Simulation summary

the interface of CdTe with CdS0.1875Te0.8125 grown on CdTe(110) was studied in HSE06 + SOC, where its electron barrier from the first layer into the second equals -0.296 eV, its hole barrier from the first layer into the second equals 0.0705 eV, its calculated first layer's gap equals 1.27 eV and its calculated second layer's gap equals 1.04 eV.

Within r2SCAN+rVV10, P63/mmc MoTe2(0001) on Fm-3m Rb2O(111) is found to have a work of separation of 0.344 J/m², a shortest distance across of 3.65 Å and an interface dipole of 2.54 eV.

Within r2SCAN+rVV10 with HSE06 band edges, the cubic MgSe (100)/tetragonal MgAs4 (103) heterojunction, fit 3 is found to have a valence offset (film less substrate) of -0.917 eV and a conduction offset (film less substrate) of 0.217 eV.

Within r2SCAN+rVV10, the orthorhombic LaAsTe (100)/tetragonal CuInS2 (110) interface is found to have a work of separation of 1.07 J/m², a shortest distance across of 2.61 Å and an interface dipole of -2.62 eV.

the interface of GaAs0.625Sb0.375 with AlAs0.625Sb0.375 grown on InP(110) was studied in HSE06 + SOC, where its electron barrier from the first layer into the second equals 0.512 eV, its hole barrier from the first layer into the second equals 0.467 eV, its calculated first layer's gap equals 0.589 eV and its calculated second layer's gap equals 1.57 eV.

bilayer MnBr2 was studied in r2SCAN+rVV10, where its work of separation equals 0.195 J/m², its shear stiffness equals 9.68 GPa/nm and its gap between the layers' outermost nuclei equals 3.24 Å.

I4/mmm Ba2SnO4(001) on Fddd SrN6(011) was studied in r2SCAN+rVV10, where its work of separation equals 0.302 J/m², its shortest distance across equals 2.77 Å and its interface dipole equals -0.769 eV.

Within r2SCAN+rVV10, the tetragonal NbTe4 (100)/monoclinic HfO2 (11-1) interface (remark: this method failed a lab check: work of separation) is found to have a work of separation of 0.444 J/m².

Within r2SCAN+rVV10 with HSE06 band edges, the tetragonal SrO2 (001)/cubic Si (100) heterojunction is found to have a valence offset (film less substrate) of -1.56 eV and a conduction offset (film less substrate) of 2.03 eV.

Within r2SCAN+rVV10 with HSE06 band edges, the tetragonal Bi2MgO6 (101)/rhombohedral ZnPtF6 (01-12) heterojunction is found to have a valence offset (film less substrate) of -0.156 eV and a conduction offset (film less substrate) of -3.36 eV.

P63/mmc Re(0001) on P3221 SiO2(01-11) was studied in r2SCAN+rVV10 (remark: this method failed a lab check: work of separation), where its work of separation equals 1.54 J/m².

Within r2SCAN+rVV10 with HSE06 band edges, P4/nmm AgLaOS(001) on I-4 ZnGa2Te4(001), fit 2 is found to have a valence offset (film less substrate) of -0.604 eV and a conduction offset (film less substrate) of 0.250 eV.